First-principles data

With r2SCAN+rVV10, we obtain for a free-standing (001) film of 6 cation layers cut from antipolar orthorhombic (Pbca) Hf0.5Zr0.5O2 (indexed on a 10.0 × 5.2 × 5.1 Å cell, Hf and Zr in alternate planes, bare, doped with 1 Si for Hf per 53 Å² cell, dopants in the middle layers) (remark: not checked against measurements) an energy to dissolve Si, consuming low cristobalite and producing monoclinic HfO2 of 2.128 eV per Si and a doping-induced change in vacuum-level offset (absolute value) of 0.03 eV.
With r2SCAN on r2SCAN+rVV10 geometries, we obtain for a free-standing ZrO2 slab (parent phase: antipolar orthorhombic Pbca, orientation: (001), cation layers: 6) (orientation indexed to a 10.1 × 5.3 × 5.1 Å cell, clean slab, 1 substitutional Si at Zr sites in each 53 Å² lateral cell, dopants in the middle of the slab) (remark: not checked against measurements) an energy to dissolve Si, consuming low cristobalite and producing monoclinic ZrO2 of 2.128 eV per Si and a doping-induced change in vacuum-level offset (absolute value) of 0.26 eV.
With r2SCAN on r2SCAN+rVV10 geometries, we obtain for a free-standing (111) slab of polar orthorhombic (Pca21) HfO2 with 6 cation layers (polar axis c, 1 by 2 cell, positive face plus 2 OH⁻, negative face plus 2 H⁺, Si for Hf (1) per 90 Å² cell, middle-layer dopants) (remark: not checked against measurements) an energy to dissolve Si, consuming low cristobalite and producing monoclinic HfO2 of 2.332 eV per Si.
Calculations on an unsupported (0001)-oriented slab of 6 cation layers from the P-3m1 hexagonal polymorph of La2O3 (indexed on a 3.9 × 3.9 × 6.1 Å cell, 2×2 cell, bare, doped with 1 Si for La and 1 N for O per 53 Å² cell, dopants in the second cation layer) with r2SCAN on r2SCAN+rVV10 geometries (remark: not checked against measurements) yield a solution energy (taking up α-cristobalite and NH3 and giving off hexagonal La2O3 and H2O) of 3.193 eV per Si and a change in vacuum-level offset upon doping (face nearer the dopants minus far face) of 0.40 eV.